Task: estimate the r²SCAN+DMFT at 600 K with no U on the anions, paramagnetic, from the conductivity under 0.5 eV result for PbRu$_{2}$O$_{6}$ (#162) (double counting: following, bands: r2scan, kelvin: 600, wavelength: 633) (remark: as a metal, which may be false).
Answer: ħω_p (DMFT, σ(ω) integrated from 0 to 0.5 eV) 2.86 eV

Q: What does r²SCAN+DMFT at 600 K with a fixed double counting, paramagnetic, from the conductivity under 0.5 eV give for ScMn (#123) (double counting: fixed, bands: r2scan, kelvin: 600, wavelength: 5000)?
A: The ħω_p (DMFT, σ(ω) integrated from 0 to 0.5 eV) is 3.64 eV.

Task: estimate the r²SCAN+DMFT at 600 K with no U on the anions, paramagnetic, from the conductivity under 0.5 eV result for ScTiN$_{2}$ (#166) (double counting: following, bands: r2scan, kelvin: 600, wavelength: 633).
Answer: ħω_p (DMFT, σ(ω) integrated from 0 to 0.5 eV) 5.57 eV

Task: estimate the r²SCAN+DMFT at 600 K with no U on the anions, paramagnetic, from the conductivity under 0.5 eV result for HfTi$_{3}$N$_{5}$ (#12) (double counting: following, bands: r2scan, kelvin: 600, wavelength: 5000).
Answer: ħω_p (DMFT, σ(ω) integrated from 0 to 0.5 eV) 2.77 eV

Q: What does r²SCAN+DMFT at 600 K with no U on the anions, paramagnetic, from the conductivity under 0.5 eV give for K$_{2}$TlW$_{2}$Mo$_{2}$O$_{12}$ (#115) (double counting: following, kelvin: 600, wavelength: 555)?
A: The ħω_p (DMFT, σ(ω) integrated from 0 to 0.5 eV) is 4.25 eV.

Q: What does r²SCAN+DMFT at 600 K with no U on the anions, paramagnetic, from the conductivity under 0.5 eV give for Sc$_{3}$Ti$_{4}$N$_{8}$ (#166) (double counting: following, bands: r2scan, kelvin: 600, wavelength: 5000)?
A: The ħω_p (DMFT, σ(ω) integrated from 0 to 0.5 eV) is 3.48 eV.

Task: estimate the PBEsol+DMFT at 600 K with no U on the anions, paramagnetic, from the conductivity under 0.5 eV result for PrFeN$_{2}$ (#63) (double counting: following, bands: pbesol, kelvin: 600, wavelength: 633) (remark: as a metal, which may be false).
Answer: ħω_p (DMFT, σ(ω) integrated from 0 to 0.5 eV) 3.67 eV

Q: What does r²SCAN+DMFT at 600 K with no U on the anions and a fixed double counting, paramagnetic, from the conductivity under 0.5 eV give for CsFe2GeAs (I4mm) (double counting: fixed, bands: r2scan, kelvin: 600, wavelength: 5000)?
A: The ħω_p (DMFT, σ(ω) integrated from 0 to 0.5 eV) is 2.31 eV.

Task: estimate the r²SCAN+DMFT at 600 K with no U on the anions, paramagnetic, from the conductivity under 0.5 eV result for Nb$_{5}$V$_{4}$O$_{12}$ (#6).
Answer: ħω_p (DMFT, σ(ω) integrated from 0 to 0.5 eV) 1.26 eV

Q: What does r²SCAN+DMFT at 600 K with a fixed double counting, paramagnetic, from the conductivity under 0.5 eV give for CoGa$_{2}$ (#123) (double counting: fixed, kelvin: 600, wavelength: 555)?
A: The ħω_p (DMFT, σ(ω) integrated from 0 to 0.5 eV) is 5.27 eV.

Q: What does r²SCAN+DMFT at 600 K with a fixed double counting, paramagnetic, from the conductivity under 0.5 eV give for B2 CoGa (Pm-3m) (double counting: fixed, kelvin: 600, wavelength: 555)?
A: The ħω_p (DMFT, σ(ω) integrated from 0 to 0.5 eV) is 4.04 eV.

Q: What does r²SCAN+DMFT at 600 K with no U on the anions, paramagnetic, from the conductivity under 0.5 eV give for TiNb$_{3}$N$_{4}$ (#221)?
A: The ħω_p (DMFT, σ(ω) integrated from 0 to 0.5 eV) is 9.09 eV.

Task: estimate the r²SCAN+DMFT at 600 K with no U on the anions, paramagnetic, from the conductivity under 0.5 eV result for Ti$_{4}$N$_{5}$ (#87) (double counting: following, bands: r2scan, kelvin: 600, wavelength: 5000).
Answer: ħω_p (DMFT, σ(ω) integrated from 0 to 0.5 eV) 3.57 eV

Task: estimate the r²SCAN+DMFT at 600 K with no U on the anions and a fixed double counting, paramagnetic, from the conductivity under 0.5 eV result for CuFe$_{6}$Ga$_{2}$Ge$_{2}$Te$_{6}$ (#164) (double counting: fixed, bands: r2scan, kelvin: 600, wavelength: 5000).
Answer: ħω_p (DMFT, σ(ω) integrated from 0 to 0.5 eV) 2.38 eV

Q: What does r²SCAN+DMFT at 600 K with a fixed double counting, paramagnetic, from the conductivity under 0.5 eV give for Co$_{2}$Pd$_{3}$ (#166)?
A: The ħω_p (DMFT, σ(ω) integrated from 0 to 0.5 eV) is 5.87 eV.

Task: estimate the r²SCAN+DMFT at 600 K with J = 1.5 eV, no U on the anions and a fixed double counting, paramagnetic, from the conductivity under 0.5 eV result for CoFeN$_{2}$ (#115) (j: 1.5, double counting: fixed, bands: r2scan, kelvin: 600, wavelength: 5000).
Answer: ħω_p (DMFT, σ(ω) integrated from 0 to 0.5 eV) 5.11 eV